DFT-LDA gives a neutral vacancy on the aluminum sublattice (site 2 of 2) in RhNiCu2Al4 (No. 38) (32-site supercell) an electronic density of states near the Fermi level (within about 0.4 eV) of 0.332 states/eV per atom.
r²SCAN gives a neutral vacancy on the oxygen sublattice in double perovskite Ba2CoReO6 (40-atom simulation cell, with respect to the elemental phases) (remark: not the ground state; doubtful) an E_form of 4.77 eV.
r²SCAN predicts that CaRh2GaSi(100) surface (No. 129) (film 6.2 angstroms in thickness) has an E_vac − E_F of 4.17 eV.
DD-r²SCANH predicts that a neutral yttrium-on-bismuth antisite in K2YBiS4 (No. 10) (32-site supercell) has a computed widest band gap in the vicinity of the Fermi level of 3.815 eV and a computed energy gap between occupied and unoccupied states of 3.815 eV.
r²SCAN predicts that LaScIn(001) surface (No. 129) (film 7.8 angstroms in thickness) has a nearest-neighbor distance averaged over all atoms of 3.192 angstrom, a separation of the film's two opposite outermost atomic planes of 5.169 angstrom and a shortest nearest-neighbor distance of 3.037 angstrom.
HSE gives a thin (110)-oriented layer of Ca2YZn3 (thickness ≈ 8 Å, Sr substituted for the outermost Ca) an electronic density of states near the Fermi level (within about 0.2 eV) of 0.744 states/eV per atom.
MS2 predicts that a 2D form of 1T-HfS2 (No. 164) (1-layer slab) (remark: doubtful: it includes the strain energy of another functional's geometry) has a heat of formation of -1.68 eV/atom.
r²SCAN gives CaPt2GeSi(100) surface (No. 129) (film 8.5 angstroms in thickness) a nearest-neighbor distance averaged over all atoms of 2.541 angstrom, a separation of the film's two opposite outermost atomic planes of 6.801 angstrom and a shortest nearest-neighbor distance of 2.333 angstrom.
GGA-PBEsol predicts that Ni substituting for Ag (site 1 of 3) in PdAu2Ag5 (Pbam) (5% Ni) has an electronic density of states near the Fermi level (within about 0.4 eV) of 0.348 states/eV per atom.
HSEsol predicts that CoO (No. 186) (remark: not the ground state) has a largest on-site spin moment of 2.482 Bohr magnetons. As measured, CoO (NaCl type) has an ordered moment of 3.8 μB (for Co, low temperature, type 2 structure, moment 11.5 deg from [001], neutron diffraction).
GGA-PBEsol predicts that La2OS2(010) surface (No. 36) (film 22.9 angstroms in thickness) has a computed E_gap of 1.76 eV.
HSE gives YCoSn (No. 62) (remark: doubtful) a computed E_gap of 0.42 eV.
r²SCAN0 gives a neutral cadmium-on-strontium antisite in Cs2SrCdCl6 (No. 225) (40-site supercell) a computed widest band gap in the vicinity of the Fermi level of 5.826 eV and a computed energy gap between occupied and unoccupied states of 5.826 eV.
r²SCAN+rVV10 gives Fe2Co(110) surface (No. 139) (film 9.9 angstroms in thickness) a magnetic moment per atom of 2.50 Bohr magnetons per atom.
r²SCAN predicts that BaLaCuS3 (No. 63) has an onset energy of strong light absorption (abs. coeff. 10/μm) of 3.115 eV, a reflectivity at 589 nm of 21.95 %, a real part of the complex refractive index at 589 nm of 2.762, an imaginary refractive index (589 nm) of 0.046, a real part of the complex refractive index at 193 nm of 2.169 and an imaginary refractive index (193 nm) of 1.534.
r²SCAN predicts that a substitutional lead impurity at the aluminum site (4-fold site) in CaPtAl4 (No. 11) (on 1 of 16 sublattice sites) has a cell length a of 4.239 angstrom, a lattice constant b of 6.888 angstrom, a length of lattice vector c of 8.189 angstrom, an avg. dopant–NN distance (4 neighbors) of 2.801 angstrom and a relative change in volume per atom of 2.828 %.